Calculated properties

formula & space group & functional & incompressibility [GPa] \\
\hline
V$_{2}$Si$_{2}$O$_{7}$ & Fd$\bar{3}$m, #227 & r2SCAN+rVV10 & 288 \\